Computed values

rhombohedral NaMoO2 (R-3m) by RPBE → density of states within about 0.2 eV of the Fermi level 0.272 states/eV per atom, mean Fermi velocity 6.445 10⁵ m/s
NiAs-type NiBi, (10-10) face, 10.9 Å film by DFT (LDA) → surface energy 1.1 J/m²